{"compound": "K2Mn2(P2O7)F2", "space_group": "#60", "method": "r2SCAN+U", "3p orbital population per K atom (occupied states)": 6.0, "K 3p-band center vs. VBM (occupied states) [eV]": -12.64, "3d orbital population per Mn atom (occupied states)": 5.2, "Mn 3d-band center vs. VBM (occupied states) [eV]": -2.07, "3p orbital population per P atom (occupied states)": 1.1, "P 3p-band center vs. VBM (occupied states) [eV]": -6.49}
{"compound": "CaAuAl4", "space_group": "Cmcm", "method": "r2SCAN", "mean Ca Bader volume [Å^3]": 13.7, "mean Au Bader volume [Å^3]": 36.2, "mean Al Bader volume [Å^3]": 16.3}
{"compound": "BaNi2Al5", "space_group": "#71", "method": "r2SCAN", "C44 [GPa]": 48.6, "C55 [GPa]": 56.9, "C66 [GPa]": 79.5}
{"compound": "Rb3GePSe7", "space_group": "#2", "method": "r2SCAN+rVV10", "elastic shear modulus [GPa]": 8.2, "modulus of elasticity in tension [GPa]": 21.0, "Poisson's ratio": 0.28, "theoretical density [g/cc]": 4.00, "bulk modulus [GPa]": 16.0, "elastic anisotropy (universal index)": 0.92}
{"compound": "CaZrSiO5", "space_group": "#15", "method": "r2SCAN", "4d orbital population per Zr atom (occupied states)": 1.7, "Zr 4d-band center vs. VBM (occupied states) [eV]": -2.87, "3p orbital population per Si atom (occupied states)": 0.9, "Si 3p-band center vs. VBM (occupied states) [eV]": -3.83, "2p orbital population per O atom (occupied states)": 5.1, "O 2p-band center vs. VBM (occupied states) [eV]": -2.03}
{"compound": "SrCrC", "space_group": "#129", "method": "r2SCAN+rVV10", "λ_dip (reflectance) [nm]": 430, "reflectivity at the bottom of the spectral dip [%]": 23}
{"compound": "InSn5Se6", "space_group": "C2/m", "method": "r2SCAN+rVV10", "In–Se nearest-neighbor distance [Å]": 2.97, "Sn–Se nearest-neighbor distance [Å]": 2.97}
{"compound": "Hg2SnBr6", "space_group": "#2", "method": "r2SCAN+rVV10 shifted to the HSE06 gap", "theoretical blueshift of the absorption onset from the bandgap [eV]": 0.24, "E_onset (direct absorption, α = 10/μm) [eV]": 2.81, "coefficient of direct absorption for 589 nm light [per μm]": 0.00, "maximum theoretical PV efficiency for a 0.5-micrometer-thick absorber (direct absorption only) [%]": 8.4}
{"compound": "AgGaGe2O6", "space_group": "#15", "method": "r2SCAN", "principal EFG component Vzz at the Ge site [×10²¹ V/m²]": -3.79, "Ge-site field-gradient asymmetry parameter": 0.25, "Ge NQCC (absolute value) [MHz]": 18.0, "Ge NQR frequency ν_NQR (highest line) [MHz]": 2.98}
{"compound": "Rb3La3NpSe8", "space_group": "#166", "method": "r2SCAN+rVV10", "Np–Se nearest-neighbor distance [Å]": 2.85, "La–Se nearest-neighbor distance [Å]": 3.00, "Rb–Se nearest-neighbor distance [Å]": 3.45}
{"compound": "Ca2Pt2Ag", "space_group": "#71", "method": "r2SCAN", "interband contribution to ε2 at 0.5 eV": 16, "interband contribution to ε2 at 0.75 eV": 21, "interband contribution to ε2 at 1 eV": 25, "interband contribution to ε2 at 1.25 eV": 13, "interband contribution to ε2 at 1.5 eV": 13, "interband contribution to ε2 at 2 eV": 15}
{"compound": "CaMgInGa", "space_group": "#216", "method": "r2SCAN", "4p orbital population per Ga atom (occupied states)": 2.6, "DOS-weighted average of E − EF over occupied Ga 4p states [eV]": -2.32}
{"compound": "2H delafossite CuAlO2", "method": "r2SCAN", "mean Cu Bader volume [Å^3]": 13.1, "mean Al Bader volume [Å^3]": 3.1, "mean O Bader volume [Å^3]": 11.7}
{"compound": "BaIrSb2", "space_group": "#63", "method": "r2SCAN+rVV10", "principal EFG component Vzz at the Ba site [×10²¹ V/m²]": -1.75, "Ba-site field-gradient asymmetry parameter": 0.99, "Ba NQCC (absolute value) [MHz]": 10.0, "Ba NQR frequency ν_NQR (highest line) [MHz]": 5.75}
{"compound": "MnVI4", "space_group": "#10", "method": "r2SCAN+U+rVV10", "magnetic moment per atom [μB/atom]": 0.00}
{"compound": "Mn3Fe2Cr(PO4)6", "space_group": "#1", "method": "r2SCAN+U", "energy above hull (E_hull) [meV/atom]": 73, "theoretical density [g/cc]": 3.51}
{"compound": "Ca3Zn9In2", "space_group": "Immm", "method": "r2SCAN", "L* (CIELAB colour)": 86, "CIELAB a*": 0.00, "yellowness (b*)": 2, "metric chroma C*ab": 2}
{"compound": "MnCo2Ga4", "space_group": "#123", "method": "r2SCAN", "compression modulus [GPa]": 110}
{"compound": "Ba3Pd2In9", "space_group": "#71", "method": "r2SCAN", "remark": "metallic, and in good metals electrons carry most of the heat", "Pugh's ratio B/G": 1.63, "P-wave velocity VP [km s⁻¹]": 3.30, "shear wave velocity [km s⁻¹]": 1.92, "average sound velocity [km s⁻¹]": 2.13, "θD [K]": 209, "theoretical minimum κL [W/m-K]": 0.43}
{"compound": "Rb3Ag2HgF9", "space_group": "#164", "method": "r2SCAN", "4p orbital population per Rb atom (occupied states)": 6.0, "DOS-weighted average of E − EF over occupied Rb 4p states [eV]": -9.45, "4d orbital population per Ag atom (occupied states)": 9.4, "DOS-weighted average of E − EF over occupied Ag 4d states [eV]": -2.82, "5d orbital population per Hg atom (occupied states)": 9.9, "DOS-weighted average of E − EF over occupied Hg 5d states [eV]": -5.18}
{"compound": "Cs2PuBr2Cl4", "space_group": "#139", "method": "r2SCAN+U", "Pu–Cl nearest-neighbor distance [Å]": 2.60, "Pu–Br nearest-neighbor distance [Å]": 2.77, "Cs–Cl nearest-neighbor distance [Å]": 3.84}
{"compound": "Rb2PbUTe4", "space_group": "#10", "method": "r2SCAN+rVV10", "4p orbital population per Rb atom (occupied states)": 6.0, "Rb 4p-band center vs. VBM (occupied states) [eV]": -11.44, "6s orbital population per Pb atom (occupied states)": 2.0, "Pb 6s-band center vs. VBM (occupied states) [eV]": -7.31, "6p orbital population per Pb atom (occupied states)": 1.8, "6d orbital population per U atom (occupied states)": 2.4}
{"compound": "AmGeF7", "space_group": "#4", "method": "r2SCAN", "width of the fully spin-polarized energy window below the VBM [eV]": 3.46, "conduction band edge splitting ΔEc between spin channels [eV]": 2.57}
{"compound": "baghdadite (Ca3ZrSi2O9)", "method": "r2SCAN", "avg. Bader charge (Ca) [e]": 1.63, "avg. Bader charge (Zr) [e]": 2.68, "avg. Bader charge (Si) [e]": 3.31, "avg. Bader charge (O) [e]": -1.58}